Calculated properties

Task: estimate the r2SCAN+rVV10 result for the point defect Hf_Al in cubic ordered AlSb₀.₇₅As₀.₂₅ (#215) (chemically ordered alloy).
Answer: minimum Hf–As interatomic distance in charge state 0 2.62 Å and Hf displacement from the ideal lattice site, charge state 0 0.15 Å